Formula & Space group & Functional & Remark & Mixing enthalpy with respect to P3m1 NiAuAgIn$_2$ and P3m1 CuAuAgIn$_2$ [meV atom⁻¹] \\
\hline
CuNi$_2$Au$_3$Ag$_3$In$_6$ & No. 146 & BLYP & doubtful: it includes the strain energy of another functional's geometry & -4.598 \\